First-principles data

PBEsol run on Ta2W2TiC5 (I4/mmm), (110) surface, 4.4 Å film finished: work function φ = 3.71 eV
PBE run on ordered W₀.₅Mo₀.₅Si₂ (C2/m, no. 12), (100) surface, slab thickness = 11.7 Å finished: work function φ = 4.46 eV
PBE run on MnP-type VAs, (001) surface, slab thickness = 12.5 Å finished: work function φ = 4.65 eV
PBEsol run on CaMnCoP₂ (I-4m2, no. 119), (100) surface, slab thickness = 7.6 Å (remark: doubtful) finished: work function φ = 4.21 eV
PBE run on hexagonal NbSi₂, (0001) surface, slab thickness = 8.8 Å finished: work function φ = 4.00 eV [measured: NbSi2 (P6222): work function = 4.34 eV]
r²SCAN run on Sc2Al (P63/mmc), (10-10) surface, 12.6 Å film finished: work function φ = 3.69 eV
AM05 run on InTe, (001) film, approximately 9 Å thick, with Zn on the outermost In sites finished: work function φ = 4.42 eV
PBE run on Au₃AgIn (P3m1, no. 156), (11-20) surface, slab thickness = 9.2 Å finished: work function φ = 4.62 eV
PBE run on MnAs (Pnma, no. 62), (100) surface, slab thickness = 5.4 Å finished: work function φ = 4.55 eV
PBEsol run on ordered GaP₀.₅As₀.₅ (C2/m, no. 12), (001) surface, slab thickness = 13.4 Å finished: work function φ = 4.48 eV
r2SCAN+rVV10 run on ZrWN₂ (P-6m2, no. 187), (11-20) surface, slab thickness = 3.6 Å finished: work function φ = 3.02 eV
PBE run on NiW, (110) film, approximately 9 Å thick, with Ru on the outermost W sites finished: work function φ = 4.67 eV
PBE run on LiPd₂Sb (Fm-3m, no. 225), (110) surface, slab thickness = 11.3 Å finished: work function φ = 4.21 eV
PBEsol run on ordered Hf₀.₂₅Zr₀.₇₅N (P-6m2, no. 187), (11-20) surface, slab thickness = 6.3 Å finished: work function φ = 3.82 eV
revPBE run on hcp Ag, (10-10) surface, slab thickness = 7.4 Å finished: work function φ = 4.22 eV [measured: Ag (phase not stated): work function = 4.1 eV (adjusted value, contact potential)]
PBEsol run on LiFeP (P4/nmm), (100) surface, 3.6 Å film (remark: doubtful) finished: work function φ = 4.03 eV